DFT results

Task: estimate the r²SCAN result for intermetallic Sr₂NiRh (Amm2, orthorhombic).
Answer: ρ 5.27 g/cm³, formation energy with respect to competing phases 43 meV atom⁻¹, atomisation energy per atom 3.57 eV per atom and electronic density of states at the Fermi level N(EF) 0.43 per eV per atom

Q: What does r²SCAN give for a (112̄1)-oriented surface of intermetallic Hf₆PtSn₂ (P6̄2m, hexagonal)?
A: The surface energy is 1.76 J/m^2.